Calculated properties

LAK with a full core hole on r2SCAN geometries gives the mean spectrum of 64 random O atoms in amorphous In-Ga oxide (In:Ga = 1:5) (defect-free, 1 eV broadening, energy scale calibrated to ZnO's measured peak) (remark: such values missed their lab check; a learned potential made the glass) an O K-edge absorption onset at a cross section of 0.25 Mb of 532.56 eV, an O K-edge XAS intensity-weighted average energy (IWAE, 528–548 eV) of 538.82 eV and an O K-edge absorption peak energy (single peak) of 534.6 eV.
r2SCAN with a full core hole predicts that the mean spectrum of 8 random O atoms in a-InGaZnO (In:Ga:Zn = 5:1:6) (defect-free quenched configuration #7, spectral broadening 1 eV, measured ZnO peak used as the energy calibration standard) (remark: such values missed their lab check; a learned potential made the glass) has an O K-edge absorption onset at a cross section of 0.25 Mb of 531.63 eV, an O K-edge XAS intensity-weighted average energy (IWAE, 528–548 eV) of 538.34 eV, an energy of the 1st of 2 peaks in the oxygen K-edge X-ray absorption spectrum of 533.8 eV and an O K-edge XAS peak position (peak 2 of 2) of 537.9 eV.
r2SCAN with half a core hole predicts that an O atom (neighbours Zn at 1.95 Å (which has 5 O), In at 2.15 Å (5 O), In at 2.17 Å (5 O), In at 2.22 Å (6 O)) in a-InGaZnO (In:Ga:Zn = 3:2:1) (defect-free quenched configuration #8, spectral broadening 1 eV, measured ZnO peak used as the energy calibration standard) (remark: such values missed their lab check; a learned potential made the glass) has an O K-edge absorption onset at a cross section of 0.25 Mb of 531.98 eV, an O K-edge XAS intensity-weighted average energy (IWAE, 528–548 eV) of 538.50 eV, an energy of the 1st of 3 peaks in the oxygen K-edge X-ray absorption spectrum of 534.1 eV, an O K-edge XAS peak position (peak 2 of 3) of 536.9 eV and an E_peak (O K-edge absorption, peak 3 of 3) of 539.0 eV.
LAK with a full core hole on r2SCAN geometries gives an O atom (neighbours Ga at 1.83 Å (which has 5 O), Zn at 1.96 Å (4 O), Zn at 2.03 Å (4 O), Zn at 2.23 Å (4 O)) in a-InGaZnO4 at a low density of 5.53 g/cm³ (defect-free quenched configuration #5, spectral broadening 1 eV, measured ZnO peak used as the energy calibration standard) (remark: such values missed their lab check; a learned potential made the glass) an O K-edge absorption onset at a cross section of 0.25 Mb of 532.27 eV, an O K-edge XAS intensity-weighted average energy (IWAE, 528–548 eV) of 538.55 eV, an energy of the 1st of 2 peaks in the oxygen K-edge X-ray absorption spectrum of 535.4 eV and an O K-edge XAS peak position (peak 2 of 2) of 537.5 eV.
LAK with a full core hole on r2SCAN geometries predicts that an O atom (neighbours Ga at 1.81 Å (which has 5 O), Ga at 1.87 Å (5 O), In at 2.05 Å (7 O)) in amorphous oxide of In and Ga in the atomic ratio 1:2 (defect-free quenched configuration #1, spectral broadening 1 eV, measured ZnO peak used as the energy calibration standard) (remark: such values missed their lab check; a learned potential made the glass) has an O K-edge absorption onset at a cross section of 0.25 Mb of 532.48 eV, an O K-edge XAS intensity-weighted average energy (IWAE, 528–548 eV) of 539.09 eV, an energy of the 1st of 3 peaks in the oxygen K-edge X-ray absorption spectrum of 534.7 eV, an O K-edge XAS peak position (peak 2 of 3) of 538.7 eV and an E_peak (O K-edge absorption, peak 3 of 3) of 540.8 eV.
LAK with a full core hole on r2SCAN geometries gives an O atom (of a hydroxyl; neighbours Ga at 1.84 Å (which has 4 O), Ga at 1.89 Å (5 O); H at 1.044 Å; 1.04 Å from the defect) at interstitial H (charge +1; as a hydroxyl; nearest metals Ga at 2.3 Å, Ga at 2.4 Å, Zn at 2.4 Å, Ga at 2.7 Å and Ga at 2.8 Å) in amorphous oxide of Ga and Zn in the atomic ratio 5:1 (broadened by 1 eV, energy scale aligned to the experimental peak of ZnO) (remark: such values missed their lab check; a learned potential made the glass) an O K-edge absorption onset at a cross section of 0.25 Mb of 534.30 eV, an O K-edge XAS intensity-weighted average energy (IWAE, 528–548 eV) of 540.05 eV, an energy of the 1st of 2 peaks in the oxygen K-edge X-ray absorption spectrum of 538.7 eV and an O K-edge XAS peak position (peak 2 of 2) of 541.2 eV.
r2SCAN with half a core hole predicts that an O atom (of a hydroxyl; neighbours Ga at 1.96 Å (which has 5 O), Ga at 2.09 Å (5 O), In at 2.19 Å (6 O); H at 0.989 Å; 0.99 Å from the defect) at interstitial H (charge +1; as a hydroxyl; nearest metals Ga at 2.6 Å, Ga at 2.6 Å, In at 2.7 Å, Zn at 2.8 Å and Ga at 2.8 Å) in a-InGaZnO (In:Ga:Zn = 2:3:1) (broadened by 1 eV, energy scale aligned to the experimental peak of ZnO) (remark: such values missed their lab check; a learned potential made the glass; includes a lasting rearrangement of the glass) has an O K-edge absorption onset at a cross section of 0.25 Mb of 534.01 eV, an O K-edge XAS intensity-weighted average energy (IWAE, 528–548 eV) of 540.87 eV, an energy of the 1st of 2 peaks in the oxygen K-edge X-ray absorption spectrum of 535.6 eV and an O K-edge XAS peak position (peak 2 of 2) of 542.3 eV.
r2SCAN with half a core hole gives an O atom (neighbours Ga at 2.01 Å (which has 6 O), In at 2.07 Å (6 O), In at 2.11 Å (6 O)) in amorphous oxide of In and Ga in the atomic ratio 2:1 (defect-free quenched configuration #3, spectral broadening 1 eV, measured ZnO peak used as the energy calibration standard) (remark: such values missed their lab check; a learned potential made the glass) an O K-edge absorption onset at a cross section of 0.25 Mb of 531.08 eV, an O K-edge XAS intensity-weighted average energy (IWAE, 528–548 eV) of 538.63 eV, an energy of the 1st of 2 peaks in the oxygen K-edge X-ray absorption spectrum of 533.2 eV and an O K-edge XAS peak position (peak 2 of 2) of 539.6 eV.